## bond scission in Rh(CH$_{2}$CHCH$_{2}$)(CO)$_{2}$* to give Rh(CH$_{2}$CHCH$_{2}$)(CO)* and CO* on the RhAl(110) slab terminated by Al and Rh and precovered with rhodium at 15.8 atoms/nm², 1.01 nm² cell
RPBE//rev-vdW-DF2 results
remark: it may split as it lands
activation barrier relative to the adsorbed reactant: 0.04 eV

## amorphous In-Ga-Zn oxide (In:Ga:Zn = 1:2:1), In atom (bonded to 6 O at 2.06 to 2.34 Å), defect-free, quenched sample 7
r²SCAN results
remark: such values missed their lab check, which had only other elements; a learned potential made the glass
indium-115 quadrupolar coupling C_Q: 218 MHz
electric field gradient asymmetry parameter: 0.79

## SiO$_{2}$ on Si(001), model 3, Si dangling bond (backed by three Si, a model of the Pb1 centre) near the interface, 1.0 Å into the Si from interface 1, total charge -1, reaction: Si-H → bare Si + H in a nearby bond
HISS + transition-state theory with a kT/h prefactor results
remark: one path at one site in one model; the bonds that change differ from those named; the same calculation in HSE06 missed its lab check
log10 k_−1 (k_−1 in s⁻¹, reverse step, ZPE-corrected) at 125 °C: 10.8
log10 k_−1 (k_−1 in s⁻¹, reverse step, ZPE-corrected) at 400 °C: 11.9

## Si$_{2}$Cl$_{6}$* → SiCl$_{2}$SiCl$_{3}$* + Cl* on Co/Si-terminated CoSi(100) with 1.9 EtCp/nm² preadsorbed, 1.56 nm² cell
optB88-vdW//rev-vdW-DF2 results
remark: the same calculation in rev-vdW-DF2 missed its lab check on clean surfaces' barriers; the clean surface's cell may differ in width
transition-state destabilization relative to the clean surface, both energies referenced to the gas (positive = less stable): 0.03 eV

## BeSe (F$\bar{4}$3m), in tension along [110], other stresses relaxed
r²SCAN results
length of the most stretched Be–Se bond at 12.5% tensile strain: 2.370 Å
length of the most stretched Be–Se bond at 15% tensile strain: 2.400 Å
length of the most stretched Be–Se bond at 17.5% tensile strain: 2.432 Å
length of the most stretched Be–Se bond at 20% tensile strain: 2.466 Å
length of the most stretched Be–Se bond at 22.5% tensile strain: 2.500 Å
length of the most stretched Be–Se bond at 25% tensile strain: 2.536 Å

## NbN (P-6m2), O migration by the interstitial mechanism, at the highest saddle for diffusion in three dimensions, O next to 1 N and 2 Nb
r²SCAN results
remark: rough, from a coarse k-mesh
relaxation volume ΔV$_{rel}$: 9.8 Å^3

## dissociation of adsorbed WO$_{2}$Cl$_{2}$ into adsorbed WO$_{2}$Cl and Cl on I-covered, Si-terminated tetragonal WSi$_{2}$(112) (5.6 I nm⁻²), 1.24 nm² cell
rev-vdW-DF2 results
remark: this method missed its lab check on clean surfaces' barriers; the saddle has no imaginary mode on a rigid slab; the surface itself rearranges; counts from the reactant's rearranged layer; the top may be too high, as its layer is in a higher form than the reactant's; may include a further rebuilding of the surface
transition-state energy referenced to the vapor-phase reactant: -0.70 eV
transition-state destabilization relative to the clean surface, both energies referenced to the gas (positive = less stable): 1.48 eV

## polar o-HfO$_{2}$ co-doped on the cation sublattice with Sc (3.12%) and P (3.12%), stress-free, one quasi-random Hf30ScPO64 cell
LDA results
average clamped static dielectric constant: 21.4
static k value along the long a-axis at fixed strain: 19.0
ε$_{22}$^S (static): 22.9
polar-axis (c) static dielectric constant, strain-clamped: 22.2

## wurtzite AlN (P63mc), O on N's site next to Si on Al's site, charge 0, Cs symmetry, local vibrational mode: the 2nd highest of 2, mostly of atoms other than the defect's O and Si, in a phonon gap
r²SCAN results
remark: its lab check passed, but had no case like this
harmonic vibrational wavenumber: 593 1/cm

## isolated Zn adatom on the bare InP(110) surface, unreacted with the surface
HSE06+D3(BJ)//r²SCAN+rVV10 results
remark: the same calculation in r2SCAN+rVV10 missed its lab check; the intact adatom is only metastable
E$_{b}$ = E$_{slab}$ + E$_{atom}$ − E$_{slab}$+atom: 1.04 eV

## alpha-Al2O3 (R-3c), C on Al's site next to Ge on Al's site, charge -1, spin 1/2, about C3 symmetry, nucleus: Al with 6 O at 1.89 to 1.94 Å, 2.95 Å from the atom with the most spin
DD-PBE0 on HSE06 geometries results
remark: this charge is never the stable one
²⁷Al quadrupolar coupling constant: 0.90 MHz
Voronoi spin population of the atom: 0.012 electrons

## tetragonal SrTiO$_{3}$(001) (TiO$_{2}$ termination), clean at the outset, after O→Cl exchange of 5.0 O per nm² with 2 Cl per O removed, 1.21 nm² cell
r²SCAN+rVV10 results
remark: a rebuilt layer, which a real surface needn't reach; from a provisional projection
initial-state average ICOHP of the back bonds to O left unbroken, for surface Sr that gains 1 added Cl neighbours: -0.58 eV
bond-averaged ICOHP for intact back bonds from surface Sr with 1 added Cl to neighboring O, after modification: -0.49 eV

## C$_{2}$H$_{5}$_ads → CH$_{3}$CH_ads + H_ads on aluminum-terminated Ni$_{2}$Al$_{3}$(10$\bar{1}$1)
rev-vdW-DF2 results
remark: this method missed its lab check
activation barrier relative to the adsorbed reactant: 1.47 eV

## displacement of one H$_{2}$O from [Sc(H$_{2}$PO$_{4}$)(H$_{2}$O)$_{5}$]²⁺(aq) by H$_{2}$PO$_{4}$⁻(aq) to form [Sc(H$_{2}$PO$_{4}$)$_{2}$(H$_{2}$O)$_{4}$]⁺(aq), ligand, in any protonation state: phosphate
r²SCAN-D4/SMD//B3LYP-D4 with no outer waters results
remark: the same calculation in ωB97M-V/SMD missed its lab check; the method's mean absolute error on like measurements is 10.1 log units
log stability constant (log₁₀ K) at 25 °C: 10.7

## outward sulfur transport at the MoSi$_{2}$(112) surface (tetragonal phase, Si termination), 1.2 S atoms/nm², from its most stable site 2.15 to 4.3 Å deep to that up to 2.15 Å deep
BEEF-vdW on rescaled rev-vdW-DF2 geometries results
remark: not checked against measurements; metastable, as a structure with a displaced host atom lies over 1 eV lower; the saddle leads to a state with a displaced host atom; not the effective barrier, as the route passes a lower minimum that would trap the atom
energy of the saddle point relative to the starting site, without zero-point energy: 0.91 eV

## the aqueous cleavage of the Zr-O bond of Zr(OH)3-OZr(OH)3 (a cluster model of ZrO2) by F⁻, 6 further explicit waters, etchant at 1 mol/L, a path on which the metal first binds the new group
ωB97M-V/C-PCM//B3LYP-D4 results
remark: this method missed its lab check; the change with temperature is unreliable; the metal has fewer neighbors than in many solids, so may react far more easily than its film; the metal may hold too few waters; ωB97M-V's barriers on metals are below measured ones; forms with a further bridge, which can be much lower, were left out
log10 of the Eyring rate constant per bond (s⁻¹) at 80 °C and 1 M etchant: 4.8

## amorphous In-Ga-Zn oxide (In:Ga:Zn = 4:2:3), O atom (bonded to 3 In and 1 Ga; 3.40 Å from the defect) at an O vacancy with one H 3.4 Å away (charge -1; as H on metal; the missing O was bonded to 1 In, 1 Ga and 2 Zn; the metals nearest to the vacant site are In at 1.4 Å, In at 2.1 Å, In at 2.1 Å, Zn at 3.0 Å and Ga at 3.4 Å)
r²SCAN results
remark: not checked against measurements; a learned potential made the glass; metals trap two of the electrons, and in HSE06 such forms are almost never as stable as charge +1; without the cell's charged background, about 0.2 eV higher per unit of positive charge; with the core hole its sign may differ
initial-state chemical shift of the O 1s binding energy from its mean in the defect-free film: 0.27 eV
initial-state ΔBE(O 1s) vs. the same atom without the defect: -0.13 eV

## short-circuited Ag(001)/BaTiO$_{3}$(001)/Ag(001) capacitor with a tetragonal P4mm film, 17 cation planes thick, ending in TiO2, fcc Ag strained to fit the film, abrupt single-domain model
PBEsol in Quantum ESPRESSO on r²SCAN+rVV10 geometries results
remark: not checked against measurements; sensitive to the k-mesh; sensitive to spin; carriers spilled into the film in r2SCAN+rVV10, so barriers and fields reflect a pinned band edge, not the interface
electric field in the film perpendicular to the interfaces (positive in the polarisation direction): -0.3 MV/cm

## β-Si$_{3}$N$_{4}$(0001) (NH$_{2}$: 6.0/nm², NH: 6.0/nm²), reaction N-Ti(NMe2)3* + N2H4 → N-Ti(NMe2)2(NHNH2)* + HNMe2 (co-reactant's ligand exchange; following N-H* + Ti(NMe2)4 → N-Ti(NMe2)3* + HNMe2; the grafted Ti is bonded to one NH of the surface), 1.50 nm² cell
HSE06-D3(BJ)//r²SCAN+rVV10 results
E$_{LUMO}$ of the reacted slab vs. vacuum (any gas-phase product removed): -0.94 eV

## 2×1-reconstructed Si(001) with all other surface sites terminated by H, reaction SnH3* + H* → SnH2* + H2(g) (elimination from an adsorbed fragment; the group's H leaves with the other site's H) at the two atoms of one dimer (Si-SnH3 and Si-H), 2.36 nm² cell
r²SCAN+rVV10 results
remark: not checked against measurements
activation energy: 2.08 eV
overall barrier height including desorption, max(E$_{j}$ − E$_{i}$) over all states i and later states j: 2.08 eV

## non-crystalline Ga-Zn oxide of metal composition Ga:Zn = 5:1, Ga atom (bonded to 4 O at 1.79 to 1.89 Å) (the lower in coupling of 2 such), defect-free, quenched sample 6
r²SCAN results
remark: such values missed their lab check; a learned potential made the glass
⁷¹Ga QCC (C_Q): -21.5 MHz
electric field gradient asymmetry parameter: 0.77

## the gas-phase dissociative electron attachment e⁻ + VH(OEt)3 → VH(OEt)2⁻ + OEt
B2GP-PLYP-D3(BJ)//ωB97X-D3(BJ) results
remark: not checked against measurements; a structure keeps a stray imaginary mode
E$_{th}$ (thermochemical, 0 K): 2.91 eV

## zincblende GaP (F$\bar{4}$3m), complex of a N dopant on a P site and a S dopant on a P site (N$_\text{P}$–S$_\text{P}$), charge +1, Cs symmetry, local vibrational mode: the 3rd highest of 3
r²SCAN results
change in harmonic vibrational frequency on ¹⁵N labelling of the ¹⁴N atom of the defect: -13.8 1/cm

## Nb4/Ti(0001), lowest heaped or upright form
PBEsol results
remark: the program warned about an electronic state; the slab's magnetism may be an artefact
minimum intra-cluster Nb-Nb bond length: 2.43 Å
min. distance to a surface titanium atom: 2.46 Å
m$_{s}$ of the cluster (Hirshfeld, net): 0.0 μB
E$_{adh}$, frozen free-cluster reference (positive = bound): 13.31 eV